Calculated properties

Mg$_3$IrCu (Cmcm), (010) face, 16.4 Å film
functional: DFT (PBEsol)
vacuum work function: 3.1 eV

PbBi2Te2Se2 (P2/m)
functional: r²SCAN+rVV10
density ρ: 7.669 g/cc
average nearest-neighbor distance ⟨d$_{NN}$⟩: 3.003 Å
length of lattice vector a: 7.445 Å
cell parameter along the b axis: 4.327 Å
c: 14.24 Å
conventional-cell β: 101.4 deg

Ca4Mg (I4/m), (110) surface, 13.6 Å film
functional: DFT (LDA)
remark: doubtful: it includes the strain energy of another functional's geometry
surface energy σ: 0.6 J m-2

Ba$_2$NiGe (R3m), (11$\bar{2}$0) face, 6.4 Å film
functional: DFT (r2SCAN)
surface energy σ: 0.5 J m-2